DFT results

r2SCAN on HSE06 geometries gives a defect pair of a Ca-on-Al substitution and a Hf-on-Al substitution in alpha-Al2O3 in R-3c, #167 (charge +1, spin 1/2, about C1 symmetry, nucleus: Al with 6 O at 1.79 to 2.18 Å, 2.18 Å from the atom with the most spin) a ²⁷Al quadrupolar coupling constant of -6.75 MHz and an integrated spin magnetization in the atom's Voronoi volume of -0.005 electrons.
ωB97M-V//ωB97X-D3(BJ) gives RhH(CO)4 + CF3 → Rh(CO)4 + CHF3 (abstraction, gas phase) a κ_Eckart (highest TS, 100 °C) of 1, a κ_Eckart (highest TS, 200 °C) of 1, a κ_Eckart (highest TS, 300 °C) of 1 and a κ_Eckart (highest TS, 400 °C) of 1.
HSE06 on r2SCAN geometries predicts that an H atom (of a hydroxyl; nearest O at 0.969 and 2.27 Å; its O has Ga at 1.88 Å (which has 4 O), Zn at 2.07 Å (5 O)) at interstitial H (charge +1; as a hydroxyl; nearest metals Ga at 2.4 Å, Zn at 2.5 Å, Ga at 2.8 Å, Zn at 2.9 Å and Ga at 3.1 Å) in amorphous In-Ga-Zn oxide (In:Ga:Zn = 3:2:1) (remark: such values missed their lab check, which had only other elements; a learned potential made the glass) has a C_Q (e²qQ/h) of ²H of 0.291 MHz and an EFG asymmetry parameter η of 0.05.
r2SCAN-D4//ωB97X-D3(BJ) gives the gas-phase dissociative ionization e⁻ + Ni(allyl)(hfac) → Ni(hfac) + allyl⁺ + 2 e⁻ (hfac: hexafluoroacetylacetonato) (remark: not checked against measurements) a thermodynamic energy threshold E_thr at 0 K of 11.18 eV.
PBEsol ΔSCF on r2SCAN+rVV10 geometries predicts that a C atom (bonded to O and 2 C, and to Mo of the surface; C-O 1.40 Å, C-C 1.46 to 1.51 Å, C-surface Mo 2.22 Å; one of 2 alike) of intact adsorbed Ru(acac)3 on bare Mo(110) (coverage 0.65 per nm²) (remark: not checked against measurements; partly dissociated, with a bond stretched by over 18%; at best metastable, as a reacted form is lower) has a XPS chemical shift of C 1s vs. C bonded to 4 H in CH4(g) (adsorbate-free surface work function added) of -0.72 eV.
LAK on r2SCAN geometries predicts that an O atom (bonded to 1 Ga and 2 Zn; 3.12 Å from the defect) (the higher in coupling of 2 such) at interstitial H (charge -1; as H on metal; nearest metals Zn at 1.7 Å, Zn at 1.7 Å, Zn at 3.1 Å, Zn at 3.1 Å and Zn at 3.3 Å) in amorphous In-Ga-Zn-O (In:Ga:Zn = 1:3:6) (remark: such values missed their lab check; a learned potential made the glass; usually not the lowest form at this charge) has a C_Q(¹⁷O) of 4.64 MHz.
TASK on r2SCAN+rVV10 geometries gives a short-circuited Ru(0001)/ZrO2(111)/Ru(0001) capacitor with a polar Pca2_1 film (6 cation planes thick, hcp Ru strained to fit the film, abrupt single-domain model, polarization counted from cubic fluorite, with 1/2 O removed and 1/2 N added for each outermost cation at its top interface, polarized toward the top interface) (remark: the same calculation in HSE06 missed its lab check) an n-type SBH (polarization away from the interface) of 1.92 eV, an n-type Schottky barrier with polarisation pointing towards the interface of 1.73 eV, a hole injection barrier at the electrode from which the polarization points away of 3.17 eV and a depth of the valence-band maximum below the electrode Fermi level (P toward the interface) of 3.35 eV.
HSE06 on r2SCAN geometries gives an O atom (bonded to 4 In at 2.19 to 2.30 Å) in indium gallium oxide (amorphous, 2 In per 1 Ga) (defect-free, melt-quenched sample 3) (remark: such values missed their lab check; a learned potential made the glass) a C_Q(¹⁷O) of 1.82 MHz.
HSE06-D3//r2SCAN+rVV10 predicts that HNMe2 adsorbed on α-cristobalite SiO2(101) with 4.9 OCH3 per nm² (coverage 0.61 per nm², intact) (remark: not checked against measurements; distant slab atoms move, so it may depend on the cell's size) has a binding energy to the surface (negative if bound) of -0.38 eV.
DD-r2SCAN predicts that a Sc-on-Hf substitution in orthorhombic HfO2 in Pca2_1, #29 (spin magnetic moments of 2 and 1 μB in charge states +1 and 0, respectively) (remark: the same atoms are lower as another defect; from an extrapolated curve; such values missed their lab check) has an E_rel (q = +1, from the q = 0 geometry) of 1.19 eV and a Huang–Rhys factor S for relaxation in charge state +1 from the geometry of charge state 0 of 38.
HSE06//r2SCAN+rVV10 gives 11.2 F/nm² adsorbed on the initially bare 4H-SiC (11-20) surface (1.07 nm² surface cell) (remark: a rebuilt layer, which a real surface needn't reach; r2SCAN+rVV10 missed its lab check on level shifts) a highest occupied energy level in the top half of the slab with respect to vacuum of -7.02 eV and a lowest unoccupied eigenvalue of the upper half of the slab, aligned to the vacuum level of -5.25 eV.
r2SCAN predicts that a Zn atom (bonded to 4 O; 3.37 Å from the defect) at interstitial H (charge -1; as a hydroxyl; nearest metals Zn at 2.4 Å, Zn at 2.5 Å, Zn at 2.6 Å, Zn at 2.8 Å and In at 3.3 Å) in indium zinc oxide (amorphous, 1 In per 1 Zn) (remark: not checked against measurements; a learned potential made the glass; it may ionize in a larger cell; metals trap two of the electrons, and in HSE06 such forms are almost never as stable as charge +1; without the cell's charged background, about 0.2 eV higher per unit of positive charge; with the core hole its sign may differ) has a Zn 1s binding energy shift in the initial-state approximation, relative to the Zn mean in the pristine film of 0.03 eV and a defect-induced initial-state shift in the Zn 1s binding energy of the same atom of -0.03 eV.
r2SCAN gives Rh interstitial in a-TiO2 (net charge +3, mean of the cells) (remark: a learned potential made the glass) a Bader charge of Rh at the highest-energy point of the migration path of 1.29 e, a net spin moment at the migration saddle point of 0.0 μ_B, a nearest-neighbor distance of Rh at the transition state of migration of 1.92 Å and a deformation energy of the glass at the diffusion transition state of 5.44 eV.
HISS gives a Ge dangling bond bonded to two Si atoms and one Ge atom near the interface between SiO2 and fully relaxed Si0.5Ge0.5(001) (0.9 Å into the Si0.5Ge0.5 from interface 1, total charge 0, reaction: Ge-H → H in one of that atom's back bonds) (remark: one path at one site in one model; the same calculation in HSE06 missed its lab check) a barrier for the forward reaction of 1.80 eV.
r2SCAN + defect scattering theory predicts that C at a vacancy of Pt near Pt on Al's site in trigonal Al3Pt2 in P-3m1, #164 (one Al(2d) atom replaced) (remark: not checked against measurements; less reliable, as a host atom has left its site) has a Tr(Δρ0)/(3c) (c → 0) of 58.5 μΩ cm per at.%, a dρ_0,a/dc (c → 0) of 41.0 μΩ cm per at.% and a dilute-limit defect resistivity per at.% for current along c of 93.6 μΩ cm per at.%.
HSE06 gives an Al vacancy near the interface of pseudomorphic Al0.5Ga0.5N on GaN(0001) (1.0 Å into Al0.5Ga0.5N from interface 2, N-face GaN (000-1) / Al0.5Ga0.5N, 4-fold N coordination) (remark: one site in one model; the defect moves or rebonds away from this site; not converged with the cell's size; this method missed its lab check; includes rebonding) a ΔQ (+3/0) of 11.5 amu^½ Å.